Calculated properties

## WC in #186, cell parameters taken from WN
DFT (PBEsol) results
remark: doubtful
near-Fermi-level density of states (DOS, window half-width ≈ 0.2 eV): 0.229 states/eV per atom
Fermi velocity averaged over the Fermi surface: 3.897 10⁵ m/s

## Ni4AuCuSn2 in R-3m, -0.75% uniaxial strain along [11-20]
PET-OMat-S (machine-learned potential) results
strain energy: -0.077 meV per atom
tension-positive uniaxial stress: 0.214 GPa

## Mg4As2S in P4/mmm
DFT (PBE) results
ΔHf: -0.6 eV/atom

## 1T-CoTe2
MACE-MPA-0 (machine-learned potential) results
remark: doubtful: it includes the strain energy of another functional's geometry
total-energy difference E − E_Pnnm: -5.79 meV per atom

## NiSi in #225
DFT (PBE) results
volumetric mass density: 5.412 g/cm3
mean nearest-neighbour distance: 2.370 Å
unit-cell parameter a: 4.740 Å
shortest Ni–X distance (X any atom): 2.370 Å
experiment: NiSi (orthorhombic, Pnma): density 5.92 g/cm³ (theoretical density)

## Ba3TiO5 in I4/mcm, +0.5% biaxial strain in the (110) plane
DFT (PBE) results
strain perpendicular to the (110) plane: -0.445 %

## Cr2PI in Pmn21
DFT (LDA) results
magnetization M: 0.0 μB per atom

## Al4Ni2NbTa in #8, pressure: 5 GPa
LAK results
calculated band gap Eg: 0.0 eV

## FeIrMn6N2 in #225
DFT (PBE) results
near-Fermi-level density of states (DOS, window half-width ≈ 0.2 eV): 1.252 states/eV per atom
spin polarization around the Fermi energy: 9.37 %
maximum local spin moment: 2.807 μB

## Ti2CaBaO6 in #160
DFT (PBEsol) results
harmonic mean of the directional hole effective masses: 1.245 m0

## CSi2O6 in #5
MACE-MPA-0 (machine-learned potential) results
isotropic shear modulus μ (Hill approximation): 68.37 GPa
Young's modulus (Voigt–Reuss–Hill average): 163.5 GPa

## BiLiO2 in #194
DFT (PBE) results
harmonic mean of the directional hole effective masses: 1.637 m0

## VMo3S7Se in #156
DFT (r2SCAN) results
calculated band gap Eg: 0.0 eV

## In6PAs4Sb in #146
hybrid DFT (HSE06) results
calculated minimum direct energy gap: 0.304 eV

## Mo3N2 in #160
PET-OMat-S (machine-learned potential) results
isotropic shear modulus μ (Hill approximation): 67.35 GPa
Young's modulus (Voigt–Reuss–Hill average): 187.8 GPa
single-crystal elastic constant C11: 414.8 GPa
single-crystal elastic constant C12: 218.6 GPa
single-crystal elastic constant C13: 252.4 GPa
single-crystal elastic constant C33: 394.8 GPa

## TiSn2Se6, sheet, +1.5% uniaxial strain along a shortest lattice vector
DFT (PBE) results
unit-cell parameter a: 3.771 Å
cell parameter along the b axis: 19.82 Å
mean nearest-neighbour distance: 2.656 Å
thickness between the outermost atoms: 3.196 Å
minimum first-shell distance around Sn: 2.709 Å
largest Sn–ligand distance in the first coordination shell: 2.769 Å